Ga9 Sc1 Y2 (P4/mmm, No. 123), neutral Y vacancy (VY), 48-site supercell by r²SCAN+SOC -> density of states within about 0.4 eV of the Fermi energy 0.368 states/eV per atom
Co1 Fe6 Ni1 (P4/mmm, No. 123) by DFT-r2SCAN -> magnetization M 2.38 μ_B/atom
B1 Li1 O3 Zn1 (P1̄, No. 2), neutral antisite Li on the Zn sublattice (LiZn) (3-fold site), 48-atom supercell, elemental reference states by DFT-PBEsol -> formation enthalpy 0.48 eV
Ge1 P1, neutral antisite P on the Ge sublattice (PGe) in a sheet, 48-site supercell by MS0 -> work function Φ 4.13 eV
Au1 Ca3 Pt2 (Cmmm, No. 65), (010) facet, film thickness 14.7 Å by DFT-PBEsol -> calculated bandgap energy 0.00 eV
Cl6 Cu2 Sn1 (R3, No. 146) by HSE06+D3 -> lattice parameter a 6.413 angstrom, lattice constant c 18.36 angstrom, crystal density 3.494 g/cm3, average nearest-neighbor distance 2.275 angstrom, average interlayer spacing 6.119 angstrom
Nb5S2 (I4/mmm), (110) surface, 7.1 Å film by DFT-HSE06 -> density of states within about 0.2 eV of the Fermi energy 0.653 states/eV per atom
Ag1 Au1 Ba1 Ge2 (I4̄m2, No. 119), (100) facet, film thickness 6.9 Å by DFT-PBEsol -> specific surface energy 0.86 J/m^2
Cu3 Mo1 Te4 (P4̄3m, No. 215) by DFT-HSE06 -> density of states within about 0.4 eV of the Fermi energy 0.567 states/eV per atom
Al2 Ba2 Ge2 Hg3 Zn1 (C2, No. 5) by DFT-PBEsol -> mean atomic volume 23.6 Å³/atom
Ga1 Ru4 Zr3 (R3̄m, No. 166), neutral Zr vacancy (VZr) (14-fold site), 32-site supercell by DFT-PBEsol -> density of states within about 0.4 eV of the Fermi energy 0.552 states/eV per atom
Br1 Ca1 S1 Tl1 (R3m, No. 160) by r²SCAN+rVV10 -> lattice parameter a 4.110 angstrom, lattice constant c 23.85 angstrom, crystal density 5.089 g/cm3, average nearest-neighbor distance 2.887 angstrom, average distance from Br to its 3 nearest neighbors 2.955 angstrom